First-principles data

SnTi/a-Al2O3 gate stack by r2SCAN (remark: a learned potential made the glass) -> work function Φ of the detached electrode 4.18 eV, unrelaxed W_sep 0.758 J/m²
TiZr/a-Al2O3 gate stack by r2SCAN (remark: a learned potential made the glass) -> work function Φ of the detached electrode 3.45 eV, unrelaxed W_sep 3.82 J/m²